{"compound": "MgO", "space_group": "Fm-3m", "system": "As on Mg's site, neutral, 1 unpaired electron", "method": "HSE06", "smallest eigenvalue of the on-site force-constant matrix of As [eV/Å²]": 7.8, "As self-force constant in the principal direction of intermediate stiffness [eV/Å²]": 7.8, "on-site force constant of As along the stiffest direction [eV/Å²]": 18.3}